First-principles data

DD-RSH-CAM run on ordered Hf0.5Zr0.5O2 (P2_1), K interstitial, ordered alloy (remark: this charge state isn't settled) finished: distance from the K atom to its nearest neighbour, O (charge -1) = 2.28 Å, distance from the K atom to its nearest neighbour, O (charge -4) = 2.24 Å, distance from the K atom to its nearest neighbour, O (charge -5) = 2.23 Å